Computed values

ordered Mg0.5Cd1.5GeO4 (#166) by r2SCAN => hole effective mass m_h* harmonically averaged over directions 1.188 m_0
ordered MgSi0.5Ge0.5O3 (#146) by mBJ => hole effective mass m_h* harmonically averaged over directions 2.622 m_0
MgSn5 (#189), ε_[0001] = +0.75%, uniaxial by optB88-vdW => cell volume per atom 28.9 Å³/atom
AgSe2Y (#12), under biaxial strain of -1% in the (010) plane by r2SCAN => cell volume per atom 25.9 Å³/atom
AgCd2GaTe4 (I-42m) by WC => calculated band-gap energy 0.38 eV
Br4Si (#121), under 2 GPa by G0W0+BSE => exciton binding energy (lowest direct state) 1.359 eV, first bright exciton energy E_X 5.826 eV, index of refraction n at a wavelength of 589 nm accounting for electron-hole attraction 1.926
C6Si5Sn (#157) by LDA => calculated band-gap energy 2.42 eV
Cu3Rh2 (#166), under biaxial strain of +1.5% in the (0001) plane by SG4 => near-Fermi-level density of states (DOS, window half-width ≈ 0.2 eV) 0.890 states/eV per atom, ΔE vs. the undeformed cell 6.857 meV/atom, average of the two in-plane principal stresses (tension taken as positive) 5.722 GPa
NbO3Sr (#167) by r2SCAN => ΔE_f -3.10 eV per atom
Cd5SSe3Te (R3m), +2.4% uniaxial strain along [11-20], other dimensions held by PET-MAD-S 1.6 (machine-learned potential) => ΔE vs. the undeformed cell 3.748 meV/atom, stress along the uniaxial loading direction (positive for tension) 1.668 GPa
AgAuSn4 (#10) by r2SCAN => lowest Γ-point phonon frequency excluding acoustic modes (imaginary reported as negative) 27.75 1/cm
PdAuNiSn (P3m1) by LDA => near-Fermi-level density of states (DOS, window half-width ≈ 0.2 eV) 0.477 states/eV per atom, Fermi velocity averaged over the Fermi surface 4.809 10⁵ m/s
AsTa3 (#223) by MACE-MPA-0 (machine-learned potential) => ΔE_f -0.16 eV per atom
WNbC2 (Pmm2) by LDA => near-Fermi-level density of states (DOS, window half-width ≈ 0.2 eV) 0.615 states/eV per atom, Fermi velocity averaged over the Fermi surface 3.711 10⁵ m/s
LaNaTe2 (#166) by PBEsol => ΔE_f -1.36 eV per atom
ordered KAlSe1.5S0.5 (#1) by r2SCAN => cell volume per atom 33.2 Å³/atom
B1 BaSe by LAK => ΔE_f -2.33 eV per atom [measured: formation enthalpy -89 kcal/mol (298.15 K)]
AlGa3NSb3 (#25) by LDA => calculated band-gap energy 0.00 eV
CdHgSSe (P3m1) by HSE06 => cell volume per atom 27.5 Å³/atom
Cl6CsInPb (#149), ε_[11-20] = -1.6%, uniaxial by r2SCAN => cell volume per atom 37.2 Å³/atom
ordered Hg0.6Zn0.4Se0.2Te0.8 (#160) by PET-OMAD-S (machine-learned potential) => incompressibility 45 GPa
V2Sn (I4/mmm), -1% biaxial strain in the (100) plane by HSE06 => calculated band-gap energy 0.00 eV
NiPt (#221) by HISS => calculated band-gap energy 0.00 eV [measured: Pt0.5Ni0.5 (alloy, disordered fcc, Fm-3m): band gap 0 eV (a metal, no gap)]
TaMoRhPt (Pmmm) by HSE06 => lowest Γ-point phonon frequency excluding acoustic modes (imaginary reported as negative) 119.1 1/cm
C2SiZr (#156) by WC (remark: doubtful) => conduction-band effective mass 0.23 m_0
MgPt2Ta (#25) by HSE06 => calculated band-gap energy 0.00 eV
MoZr3 (#74) by PET-OMAD-S (machine-learned potential) (remark: doubtful) => ΔE_f 0.11 eV per atom
Ba2CdSbO6 (Fm-3m) by vdW-DF2 (remark: without LO-TO splitting) => highest-frequency Γ mode without LO–TO splitting 623 1/cm
As2Ir (#14), lattice parameters set to CoAs2 values by GW (G₀W₀@HSE06) => calculated band-gap energy 1.61 eV [measured: unstrained As2Ir (arsenopyrite type, P21/c): optical gap 1.0 eV (powder, 298 K, approximate value, diffuse reflectance)]
BaBi2Al2O7 (R32) by r2SCAN => ΔE_f -2.43 eV per atom
Ca3AuAl3Si2 (P-62m) by PBEsol (remark: doubtful) => electron-phonon resistivity at 300 K 76.7 μΩ cm
AsGa3N2 (#36) by PBEsol (remark: without LO-TO splitting) => highest-frequency Γ mode without LO–TO splitting 597 1/cm